Within r²SCAN molecular dynamics, one impact of a neutral 5 eV F atom on rearranged form of amorphous SiO2 with F (incident along the normal, on a line that passes 0.56 Å from F 1.4 Å below the top and 0.92 Å from Si 2.3 Å below the top, slab at 0 K) (remark: one trajectory, not a mean; a learned potential made the glass) is found to have a greatest recoil energy of any of the slab's F atoms of 3.51 eV.